Calculated properties

| Compound | Space group | System | Method | Remark | Result |
|---|---|---|---|---|---|
| wurtzite GaN | P6<sub>3</sub>mc | arsenic atom occupying a nitrogen lattice site paired with a beryllium atom occupying a gallium lattice site (AsN–BeGa), charge 0, Cs symmetry, local vibrational mode: the 2nd highest of 2, in a phonon gap | HSE06 at r2SCAN's lattice | its lab check passed, but had no case like this | harmonic wavenumber 416 cm-1 |
| Ru(0001)-(2×2)-O (hcp hollow, 1/4 ML) | - | band of the antisymmetric C-H stretch of CH3 bonded to Ru (2 modes per cell) at the reacting site after the step Pt(MeCp)Me3 → Pt(MeCp)Me2* + Me*, in-plane cell area of 1.0 nm² | rev-vdW-DF2 | such values missed their lab check in r2SCAN+rVV10; the product may have lower forms | harmonic wavenumber (intensity-weighted mean) 3006 cm-1 |
| clean 2×1-reconstructed Si(001) surface | - | band of the Sn-H stretch of SnH3 bonded to Ge (one mode per cell) at the reacting site after the step SnH4(g) → SnH3* + H* (at neighbouring atoms of two dimers in one row (bare Ge and bare Ge)), in-plane cell area of 2.4 nm² | rev-vdW-DF2 | the product may have lower forms | harmonic wavenumber 1844 cm-1 |
| aminated monoclinic HfO2(001), with 3.8 bridging NH2 and 3.8 bridging OH per nm² | - | band of the bend of OH bonded to two Hf (the lower in wavenumber of 2 such; 3 modes per cell) at the reacting site before the step N-H* + MoO2Cl2 → N-MoO2Cl* + HCl, 1.1 nm² cell | PBEsol | such values missed their lab check in r2SCAN+rVV10 | harmonic wavenumber (intensity-weighted mean) 882 cm-1 |